DFT results

Li2Gd2GaGe (P-6m2) was studied in DFT-r2SCAN, where its bulk modulus equals 57 GPa. LaEuIr4 (F-43m) was studied in DFT-r2SCAN, where its bulk modulus equals 184 GPa. KMnO2 (Cmcm) was studied in r²SCAN+rVV10, where its bulk modulus equals 44 GPa. Li4PdN2 (Immm) was studied in DFT-r2SCAN, where its bulk modulus equals 51 GPa. Within DFT-r2SCAN, SrPuO4 (C2/m) is found to have a bulk modulus of 134 GPa. Cu3MgBr5 (P1) was studied in r²SCAN+rVV10, where its bulk modulus equals 30 GPa. Within DFT-PBE, Ni2AlSi (P21) is found to have a bulk modulus of 171 GPa. Within DFT-r2SCAN, Gd3Ni2 (R-3) is found to have a bulk modulus of 60 GPa. Within DFT-r2SCAN, MgNi2F6 (P42/mnm) is found to have a bulk modulus of 119 GPa. LaHf3N5 (Cmcm) was studied in DFT-PBE, where its bulk modulus equals 197 GPa. Within DFT-r2SCAN, TiZn (Fd-3m) is found to have a bulk modulus of 104 GPa. Cr3CP (Cmcm) was studied in DFT-r2SCAN, where its bulk modulus equals 151 GPa.